First-principles data

crystal  system  functional  remark  NQCC C_Q for ²H [MHz]  ηQ
low-density amorphous InGaZnO₄ (4.75 g/cm³)  H atom (neighbours Ga at 1.56 Å (which has 3 O); nearest O at 2.71 and 2.83 Å) at interstitial H (charge -1; as H on metal; nearest metals Ga at 1.6 Å, Ga at 3.3 Å, Zn at 3.5 Å, Zn at 3.5 Å and Ga at 3.6 Å)  r2SCAN  such values missed their lab check, which had only other elements; a learned potential made the glass; usually not the lowest form at this charge; includes a lasting rearrangement of the glass  0.075  0.03